Crystal & Space group & Case & Theory & Result \\
\hline
Ga2LiNaTe4 & No. 82 & - & DFT-PBEsol & cell volume per atom 32 Å3/atom \\
Ba2SrZn2 & No. 164 & - & DFT (LDA) & cell volume per atom 31 Å3/atom \\
ordered Zr0.25Ti0.75Si & No. 8 & [100] axis strained uniaxially by -2% & DFT-PBEsol & cell volume per atom 15 Å3/atom \\
K3OI & Pm-3m & - & DFT-HSE06 & theoretical band gap 2.3 eV \\